DFT results

| Crystal | Case | Method | Remark | Energy of molecular adsorption, with negative values meaning bound [eV] |
|---|---|---|---|---|
| bare Ru(0001) | tetrakis(dimethylamido)hafnium adsorbed on a full inhibitor layer of pivalic acid (bound by tBuCOOH → C5H9O2* + ½ H2; 3.8 per nm²), less one molecule per cell,, 1.57 nm² cell | r2SCAN+rVV10 | not checked against measurements | -1.19 |
| clean Mo(110) | H2 adsorbed on a full inhibitor layer of acetylacetone (enol) (bound by Hacac → C5H7O2* + ½ H2; 3.3 per nm²), 1.54 nm² of surface per supercell | RPBE//r2SCAN+rVV10 | r2SCAN+rVV10 missed its lab check on layers' densities and losses | 0.04 |